Calculated properties

Nb2NiAl3 in #166; DFT-r2SCAN; bulk modulus K: 170 GPa
MgZn3C4N8 in #166; DFT-PBEsol; bulk modulus K: 117 GPa
SiGe2 in #20; GFN1-xTB (tight binding); bulk modulus K: 59 GPa
IrCr2AsO8 in #65; MACE-MPA-0 (machine-learned potential); bulk modulus K: 209 GPa
Y4AsC2Se in P2/m; DFT-r2SCAN; bulk modulus K: 102 GPa
Cu2Ga2S3Te in #5; DFT-PBEsol; bulk modulus K: 77 GPa
AuCu4 in #139; PET-MAD-S 1.6 (machine-learned potential); bulk modulus K: 135 GPa
CaGdPTe in R3m; DFT-r2SCAN; bulk modulus K: 58 GPa
Zr3Ir in #223, on the lattice of Nb3Ir; DFT-r2SCAN; bulk modulus K: 249 GPa
LaVO3 in Imma; DFT-PBEsol; bulk modulus K: 189 GPa
Al2NP in #8; PET-OMat-S (machine-learned potential); bulk modulus K: 119 GPa
FeCo7 in P-6m2; MEAM (force field); bulk modulus K: 205 GPa
PtPd3Fe4 in #139; PET-OMat-S (machine-learned potential); bulk modulus K: 97 GPa
La4RhCu3 in #25; DFT-HSE06; bulk modulus K: 53 GPa
half-Heusler TiPdGe; SevenNet-0 (machine-learned potential); bulk modulus K: 123 GPa
CoAu4Ni2Cu in #99; DFT-r2SCAN (remark: doubtful); bulk modulus K: 162 GPa
CrTa4NbGe6 in #10; DFT-r2SCAN; bulk modulus K: 141 GPa
NbPt3 in #221, on the lattice of NbIr3; PET-OMat-S (machine-learned potential); bulk modulus K: 304 GPa
Sc4RuPd2Zn in #166; MACE-MPA-0 (machine-learned potential); bulk modulus K: 96 GPa
MgTaCo6 in #123; SevenNet-0 (machine-learned potential); bulk modulus K: 158 GPa
TaNb6 in #139; DFT-PBEsol; bulk modulus K: 186 GPa
In4C2SSe in #82; PET-OMat-S+D3(BJ) (machine-learned potential); bulk modulus K: 77 GPa
MoCr4Ga in #216; PET-OMat-S (machine-learned potential); bulk modulus K: 223 GPa
Lu4FeCd3 in #123; DFT-PBEsol; bulk modulus K: 75 GPa
Ag2Ir5 in I4/mmm; DFT-PBEsol; bulk modulus K: 259 GPa
Ag2LiSbTe4 in #121; PET-OMAD-S+D3(BJ) (machine-learned potential); bulk modulus K: 37 GPa
Cd3PbSe4 in #221; DFT-PBEsol; bulk modulus K: 65 GPa
Ti5Cd3 in #65; PET-MAD-S 1.6 (machine-learned potential); bulk modulus K: 101 GPa
Ti3V3MoNi in #148; MACE-MPA-0 (machine-learned potential); bulk modulus K: 120 GPa
Li2Pt2Ga in #71; PET-MAD-S 1.6 (machine-learned potential); bulk modulus K: 71 GPa
Sr2YScPd4Zn4 in #12; PET-OMat-S (machine-learned potential); bulk modulus K: 57 GPa
LaIrGaSi in #63; DFT-PBEsol; bulk modulus K: 114 GPa